First-principles data

Task: estimate the DFT-r2SCAN result for a free-standing 0.48 nm diameter [100] nanowire of AuAl2 in Fm-3m (6 atoms per repeat, as Al4Au2, in a competing spin state with moments of up to 0.01 μB that sum to 0 μB).
Answer: total energy relative to the non-spin-polarised solution (per cell of 6 atoms) -0.007 eV

Q: What does RPBE on rescaled r2SCAN geometries give for a free-standing 0.44 nm diameter [10-10] nanowire of Ta2N in P-3m1 (6 atoms per repeat, as Ta4N2, in a competing nonmagnetic state) (remark: functionals differ widely on its moments)?
A: The energy per 6-atom cell above the magnetic state with local moments of up to 0.19 μB totaling 0.84 μB is 0.013 eV.